Computed values

TASK on r²SCAN geometries gives Bi-doped SiGe (F-43m, 8.7×10²⁰ cm⁻³, 3.7% of Si sites substituted) (chemically ordered alloy, periodic neutral impurities, r2SCAN lattice of the undoped host, spin-orbit coupling neglected) (remark: not checked against measurements) a number of free electrons per dopant of 1.
LDA on r²SCAN+rVV10 geometries gives a free-standing (11-20) film of 10 cation layers cut from wurtzite (P63mc) GaN (with 1 NH3 taken up on each face per 29 Å² cell) (remark: not checked against measurements; sensitive to the arrangement of H) a magnitude of the difference between its faces' vacuum levels of 0.00 eV.
optB88-vdW//rev-vdW-DF2 predicts that the (101̄2) face of TaSi₂ (space group P6₄22) (outer planes as cut: Si/Si2/Si/TaSi at depths of 0.0/0.5/0.9/1.3 Å) (remark: not checked against measurements) has a surface energy (at mid-range chemical potentials) of 2.01 J/m².
rev-vdW-DF2//r²SCAN+rVV10 gives the reaction Ru(PhEt)(Et-chd) → Ru(PhEt)* + Et-chd (Ru(PhEt)(Et-chd) = (1-ethyl-1,4-cyclohexadiene)(ethylbenzene)ruthenium) at a full inhibitor layer of bis(dimethylamino)dimethylsilane (bound by SiMe2(NMe2)2 + H* → SiC4H12N* + C2H7N; 2.1 per nm²), less one molecule per cell, on amorphous SiO₂ with 4.1×10¹⁴ OH/cm² (surface cell area 1.45 nm²) (remark: not checked against measurements; from a constrained structure, not a true saddle; one patch of a glass that a learned potential made; the constraint may raise the top; the products lie above the transition state; the reference layer relaxed to a lower form; the slab has a lower form) a transition-state energy (relative to the separated reactants) of 2.46 eV and a shift of the transition-state energy by the inhibitor (inhibited less uninhibited surface, each at its best site) of 2.05 eV.